Calculated properties

Compound, Symmetry, System, Theory, Remark, Result
WGa9, "Cmme, orthorhombic", -, r²SCAN, -, formation enthalpy 0.01 eV atom⁻¹
FePd2Se2, "Ibam, orthorhombic", "double counting: fixed, bands: pbesol, kelvin: 600", "PBEsol+DMFT at 600 K with a fixed double counting, paramagnetic", -, "PM-state E_gap (DMFT) 0.0 eV; correlation-induced mass enhancement calculated with DMFT 2.72; linear specific-heat coefficient γ (DMFT, per f.u.) 21.2 mJ/(mol K²); largest PM-state long-lived site magnetic moment along one axis calculated with DMFT 1.39 Bohr magnetons; largest equal-time local moment ⟨m_z²⟩^(1/2) from dynamical mean-field theory (DMFT) 2.24 Bohr magnetons"
TcCCl7, "P-1, triclinic", -, r2SCAN+rVV10, the magnetic order is undecided, maximum local magnetic moment 1.46 Bohr magnetons; μ_0M_s 0.11 T; magnetic energy difference ΔE = E_other − EFM (lowest-energy other order) 0.0 meV per magnetic atom
CaY2Te4, "P2/m, monoclinic", -, HSE, -, theoretical VBM–CBM gap 1.22 eV
Zn2GeO3, "P2_1/c, monoclinic", -, r²SCAN, -, volume 13.6 A^3/atom
Sr3Er2Ru12O36, "P-3m1, trigonal", -, r²SCAN, -, shear modulus 47 GPa; Young's modulus 124 GPa
SrTi2H6, "P2_1/m, monoclinic", -, r²SCAN, -, volume 10.7 A^3/atom
Pd6Se, Pnma, (100) surface, r²SCAN, -, surface formation energy 1.09 J/m2